First-principles data

[PBE0@PBE] GaAlB2N4 (Cm), (010) slab, 7.1 Å slab: CBM depth below vacuum = 2.42 eV
[DFT (PBE)] aluminum gallium selenide AlGaSe2, 2D slab (remark: doubtful: the cell and its end members may not have kept one structure): E_mix (reference: GaSe and AlSe sheets of the same type) = -14.12 meV per atom